We ran PBE0-D3(BJ)//ωB97X-D3(BJ) on the gas-phase dissociative electron attachment e⁻ + GeMe(OMe)3 → GeMe(OMe)2 + OCH3⁻ (remark: not checked against measurements) and found that its 0 K thermochemical threshold energy is 2.34 eV.
When a shorted capacitor of tetragonal (P4mm) BaTiO3 (001) between O-ended RuO2(110) electrodes (11 cation planes thick, ending in TiO2, rutile RuO2 strained to fit the film, abrupt single-domain model) is calculated with RPBE on r2SCAN+rVV10 geometries (remark: the same calculation in r2SCAN+rVV10 missed its lab check; sensitive to spin; includes any change in the interface's bonding), the switching-induced shift of the electron injection barrier (P away from minus toward the electrode) is 0.04 eV.
When S on Si's site next to interstitial Cl in diamond cubic Si in Fd-3m (charge +1, Cs symmetry) is calculated with RPBE at r2SCAN's lattice, the length of the Cl–Si bond at the defect center in a supercell of 64 lattice sites with single-k-point sampling is 2.083 Å and the ⟨d(S–Si)⟩ (defect S, 3 neighbors, 64-site cell, 1 k-point) is 2.334 Å.
When phosphorus substituting for nitrogen at the 180-degree domain wall on (101̄0) in wurtzite GaN (zigzag inversion domain boundary (IDB*), charge state q = 0, one defect per 99 Å² of wall) is calculated with PBEsol on r2SCAN+rVV10 geometries (remark: not checked against measurements), the defect–wall interaction energy, with attraction counted as positive is 0.015 eV and the magnitude of ΔE between the domains on either side of the wall is 0.000 eV.
When antipolar orthorhombic (Pbca) HfO2 with Ce on 6.25% of the cation sites (clamped to the polar phase's (111) plane at +3% biaxial strain, in its own lowest orientation, one quasi-random Hf30Ce2O64 cell) is calculated with PBEsol (remark: not checked against measurements), the energy relative to the polar o-phase (Pca2_1) film is -2.3 meV per formula unit.
We ran HSE06 on r2SCAN geometries on a Ga atom (bonded to 4 O; to 5 O without the defect; 3.83 Å from the defect) at interstitial H (charge -1; as a hydroxyl; nearest metals Zn at 2.5 Å, Zn at 2.5 Å, Zn at 2.6 Å, In at 2.7 Å and In at 2.7 Å) in amorphous InGaZnO_x (In/Ga/Zn molar ratio 2/1/3) (remark: such values missed their lab check; a learned potential made the glass; metals trap two of the electrons, and in HSE06 such forms are almost never as stable as charge +1; includes a lasting rearrangement of the glass) and found that its ⁷¹Ga quadrupolar coupling constant C_Q is -24.2 MHz.
We ran RPBE-D3//r2SCAN+rVV10 on AlCl3 adsorbed on graphite(0001) (coverage 0.77 per nm², intact) (remark: not checked against measurements; counts from the monomer, though the vapour can be largely dimers) and found that its energy of adsorption, negative when adsorption is favorable is -0.52 eV.
We ran r²SCAN on Y/Nb-codoped HfO₂ in the antipolar Pbca phase, 12.5 cation% Y and 12.5 cation% Nb (relaxed lattice parameters and positions (zero stress), one Hf₂₄Y₄Nb₄O₆₄ SQS, no configurational averaging) (remark: not checked against measurements) and found that its shortest edge length of the pseudo-cubic unit cell is 5.027 Å, its intermediate edge length of the pseudocubic cell is 5.088 Å and its maximum pseudocubic lattice parameter is 5.244 Å.
When the Co + Xe system (two neutral atoms in free space) (most stable electronic state found, E = 0 for the dissociated atoms) is calculated with scalar-relativistic PBE0 (remark: not checked against measurements), the interaction energy at a separation of 0.3 Å is 8945.9 eV, the interaction energy at a separation of 0.35 Å is 6023.7 eV, the interaction energy at a separation of 0.4 Å is 4225.3 eV, the interaction energy at a separation of 0.45 Å is 3016.6 eV, the interaction energy at a separation of 0.5 Å is 2150.8 eV and the interaction energy at a separation of 0.6 Å is 1160.8 eV.
We ran r2SCAN-D4//ωB97X-D3(BJ) on electron-attachment-induced C₂H₄ loss from gas-phase GaH₃(C₂H₄) giving GaH₃⁻ (remark: not checked against measurements) and found that its 0 K thermochemical threshold energy is -0.04 eV.
We ran PBE0-D3(BJ) on gaseous [In(OtBu)3]2 and found that its dipole moment is 1.32 D, its E(HOMO) is -7.10 eV, its calculated H-L gap is 5.94 eV, its zero point energy is 1980.1 kJ mol⁻¹, its standard-state entropy at 298 K is 1051 J/(mol K) and its harmonic vibrational frequency of the most intense IR band is 1223 cm^-1.
We ran rev-vdW-DF2 on scission of surface-bound Mo(C₆H₆)(CO)₃ into surface-bound Mo(CO)₃ and C₆H₆ on Mo(110) predosed with O to 11.4 atoms/nm² (1.75 nm² surface supercell) (remark: this method puts whole depositions too far uphill; the layer rearranges into a higher form than its reference, and a lower one may exist; the layer has a lower arrangement that the search missed) and found that its energy change of the surface reaction, each species adsorbed on its own is 0.35 eV.
When the reaction Hf(NMe2)4 → C8H23HfN4* + H* (by C-H scission; Hf(NMe2)4 = tetrakis(dimethylamido)hafnium) at a full inhibitor layer of ethanethiol (bound by EtSH → C2H5S* + ½ H2; 6.1 per nm²), less one molecule per cell, on clean Cu(111) (1.48 nm² surface unit cell) is calculated with r2SCAN+rVV10 (remark: not checked against measurements; an unconfirmed saddle), the energy of the transition state with respect to the separated reactants is 0.54 eV and the activation barrier relative to the adsorbed state is 1.32 eV.
When a substitutional Sn impurity at the Ti site in anatase TiO₂ in I4₁/amd, #141 (charge +1, spin 1/2, about C2v symmetry, nucleus: Sn with 6 O at 2.00 to 2.19 Å, part of the defect, 2.19 Å from the atom with the most spin) is calculated with DD-PBE0 on HSE06 geometries, the Voronoi spin population of the atom is -0.004 electrons.
When O_i in a-In-Ga-O (In:Ga = 1:1) (peroxide-type site, coordination in charge state 0: O_a (Ga 1.90 Å, In 2.43 Å), O_b (In 2.12 Å, In 2.14 Å), Fermi level: CBM, reference: ½O₂) is calculated with DD-PBE0 (remark: a learned potential made the glass; not checked against measurements, and a related check on crystals missed; one site in one model), the defect formation energy, q = 0 is 1.05 eV and the defect formation energy, q = -2 is -1.18 eV.
We ran HSE06 on an O–O defect pair (Oᵢ–Oᵢ) in beta-Si₃N₄ in P6₃/m, #176 (lowest-energy configuration for each charge state) (remark: the supercell may bias an open shell's anisotropy; not checked against measurements) and found that its defect level E(-1/-2) − Ev, hydrostatic strain with ΔV/V₀ = -1.5% is 2.478 eV, its defect level E(-1/-2) − Ev, hydrostatic strain with ΔV/V₀ = +1.5% is 2.484 eV, its CTL (-1/-2) referenced to the valence band edge, -2% in-plane biaxial strain on (001) is 2.437 eV, its CTL (-1/-2) referenced to the valence band edge, +2% in-plane biaxial strain on (001) is 2.461 eV, its defect level E(-1/-2) − Ev in the most stable orientation, uniaxially stressed along [100] to -1% strain is 2.458 eV and its defect level E(-1/-2) − Ev in the most stable orientation, uniaxially stressed along [100] to +1% strain is 2.459 eV.
We ran transition-state theory with Eckart tunneling on ωB97M-V//ωB97X-D3(BJ) on the gas-phase protolysis WCl6 + N2H4 → W(NH2NH)Cl5 + HCl (remark: this method missed its lab check on rates) and found that its base-10 logarithm of the limiting high-pressure rate constant k∞ in cm³ molecule⁻¹ s⁻¹ at 100 °C is -20.6, its base-10 logarithm of the limiting high-pressure rate constant k∞ in cm³ molecule⁻¹ s⁻¹ at 200 °C is -19.1, its base-10 logarithm of the limiting high-pressure rate constant k∞ in cm³ molecule⁻¹ s⁻¹ at 300 °C is -18.1 and its base-10 logarithm of the limiting high-pressure rate constant k∞ in cm³ molecule⁻¹ s⁻¹ at 400 °C is -17.4.
When a Zn atom (with a share of the trapped electrons; neighbours O at 2.03, 2.03 and 2.05 Å; nearest metal Zn at 2.49 Å; 2.82 Å from the defect) at an O vacancy holding one H (charge -1; as H on metal; the missing O was bonded to 1 In and 2 Zn; nearest metals Zn at 1.8 Å, In at 2.1 Å, Zn at 2.8 Å, Zn at 2.8 Å and Zn at 3.0 Å) in amorphous InGaZnO_x (In/Ga/Zn molar ratio 1/3/6) is calculated with r2SCAN ΔSCF (remark: not checked against measurements; a learned potential made the glass; it may ionize in a larger cell; metals trap two of the electrons, and in HSE06 such forms are almost never as stable as charge +1; without the cell's charged background, about 0.2 eV higher per unit of positive charge), the Zn 2p core-level shift (CLS) from the mean Zn binding energy in the pristine film is -0.23 eV.
When the Y + Nb system (two neutral atoms in free space) (lowest state found, classical two-body scattering using the repulsive portion of V(R), COM collision energy) is calculated with scalar-relativistic PBE0 (remark: not checked against measurements), the momentum transfer cross-section σmt at a collision energy of 100 eV is 4.75 Å², the momentum transfer cross-section σmt at a collision energy of 300 eV is 3.07 Å², the momentum transfer cross-section σmt at a collision energy of 1000 eV is 1.67 Å² and the momentum transfer cross-section σmt at a collision energy of 3000 eV is 0.867 Å².
We ran rev-vdW-DF2 on the band of the Si-O stretch of OH bonded to Si (mixed with the motion of the slab's own bonds; the higher in wavenumber of 2 such; one mode per cell) at the reacting site before the step O-H* + SiHCl3 → O-SiHCl2* + HCl on a-SiO₂ surface at a coverage of 4.1 OH/nm² (1.5 nm² supercell) (remark: such values missed their lab check in r2SCAN+rVV10; one small patch, and a learned potential made the glass) and found that its wave number (harmonic) is 933 cm^-1.
We ran optB88-vdW on rev-vdW-DF2 geometries on an ordered monolayer of the carboxylic acid C13H23F3O2 (R-COOH → RCOO* + H*, R = 12,12,12-trifluorododecyl, H* on a surface anion) on bare α-Al2O3(0001) (3.83 molecules per nm², 3 per cell) (remark: this kind of calculation missed its lab check; such changes were mostly too negative; includes a rearrangement of the surface; a surface atom has sunk, which raises the work function, and another form may be as low) and found that its Φ_coated − Φ_uncoated (step in E_vac at zero band bending) is 1.67 eV.
When the dissociation of adsorbed CH₃C(CH₂)C(C)CH₂ into adsorbed CH₂C(C)C(CH₂)CH₂ and H on Ru(101̄5) is calculated with rev-vdW-DF2 (remark: not checked against measurements), the energy change of the surface reaction, each species adsorbed on its own is -0.06 eV.
We ran LC-ωPBE-D3(BJ)/SMD//B3LYP-D4 on the aqueous oxidation of the Si-Si bond of Si(OH)-Si at a corner of a ten-atom cage cut from silicon and capped with H, as on a (111) face (a cluster model of silicon) by H2O2 (stepwise oxidation mechanism, 3 additional explicit waters, etchant concentration 1 mol/L) (remark: this method missed its lab check) and found that its Gibbs free energy of the reactant complex relative to the separated reactants at 25 °C is 15.8 kJ mol⁻¹, its Gibbs free energy of the first intermediate (adduct) relative to the separated reactants at 25 °C is 89.8 kJ mol⁻¹, its ΔG(separated reactants → TS2) at 25 °C (H transfer) is 100.0 kJ mol⁻¹, its Gibbs free energy of the second intermediate (adduct) relative to the separated reactants at 25 °C is 84.5 kJ mol⁻¹, its Gibbs energy of the third transition state relative to the separated reactants (Si-O forms, Si-Si breaks, O-O breaks and 2 H transfers, 25 °C) is 111.9 kJ/mol and its ΔGPC relative to isolated reactants (T = 25 °C) is -474.3 kJ mol⁻¹.
When atomic Al adsorbed on Al/Ni-terminated NiAl(110) is calculated with RPBE//rev-vdW-DF2 (remark: the same calculation in rev-vdW-DF2 missed its lab check), the E_f vs. bulk Al is 0.33 eV.